Calculated properties

r²SCAN run on Y₈Sn₅Bi [I-4, #82], neutral Y antisite on the Sn site (site 2 of 2), supercell size: 28 atoms, reference: pure elements finished: E_f = 4.09 eV
r²SCAN run on Mg₄Au₂In (10-11) [R-3m, #166], 11.9-Å-thick slab finished: electronic DOS in a window of about ±0.2 eV centered on the Fermi energy = 0.418 states/eV per atom
r²SCAN run on Fr₂TaSCl₅ [I4mm, #107], neutral interstitial Cl, supercell size: 36 atoms, reference: pure elements (remark: doubtful) finished: E_f = 1.81 eV
r²SCAN run on Li₂MgIrO₄ [P2/m, #10] finished: lattice parameter a = 5.046 Å, b = 3.062 Å, length of lattice vector c = 5.079 Å
PBEsol+DMFT run on LuCu2O4 [I41/a] finished: calculated energy gap = 0.00 eV
PET-MAD-S 1.6 (machine-learned potential) run on LaHfGe₃ (11-20) [P6₃/mmc, #194], 12.8-Å-thick slab finished: surface energy γ = 1.31 J/m²
GGA-PBEsol run on Ta2Cr3Fe [R-3m] finished: V/N = 13.2 Å^3/atom
v2-sregTM run on fluorite-type AuIn₂ finished: electronic DOS in a window of about ±0.4 eV centered on the Fermi energy = 0.322 states/eV per atom
GGA-PBEsol run on HoCoGe₂ [Cmcm, #63] finished: electronic DOS in a window of about ±0.2 eV centered on the Fermi energy = 1.480 states/eV per atom, near-E_F spin polarization = -65.95 %, largest local spin magnetic moment μ_spin = 3.623 Bohr magnetons
GGA-PBEsol run on TiAlBr2Cl4 [P-1] finished: net spin moment = 0.12 μB per atom
HSE run on CaPdPtGe₂ (100) [P4/nmm, #129], 6.5-Å-thick slab finished: calculated energy gap = 0.00 eV
HSE run on Pt₂Pd₇ (11-20) [P-31m, #162], 9.5-Å-thick slab finished: calculated energy gap = 0.00 eV
GGA-PBEsol run on BaCa₂LaCu [P4/mmm, #123], neutral interstitial La, 30-site supercell finished: electronic DOS in a window of about ±0.4 eV centered on the Fermi energy = 1.278 states/eV per atom
DD-RSH-CAM run on KCuTe [P6₃/mmc, #194], Cu-site Cd, 1 of 8 replaced finished: calculated largest energy gap near the Fermi level = 1.196 eV, calculated E_LUMO − E_HOMO = 0.000 eV
GAM run on NiGa₂Al [Cmcm, #63] (remark: doubtful: it includes the strain energy of another functional's geometry) finished: formation energy = -0.28 eV per atom
PET-OMAD-S (machine-learned potential) run on B-Ta2O5 [C2/c], (001) surface, 13.4 Å film finished: surface energy γ = 1.69 J/m²